luzonite Ga0.75Al0.25As, substitutional oxygen on the arsenic site, ordered phase of the alloy
functional: DFT-r2SCAN
Q_Bader(O), q = +1: -1.47 e
Q_Bader(O), q = -1: -1.52 e